Computed values

compound & symmetry & system & theory & remark & energy relative to the Pm order with 50% unlike pairs [meV/atom] \\
\hline
monoclinic ordered MoS$_{1.25}$Se$_{0.75}$ & Pm & Pm ordered phase, 25% dissimilar pairs & HSE06 & doubtful: it includes the strain energy of another functional's geometry & 6.056 \\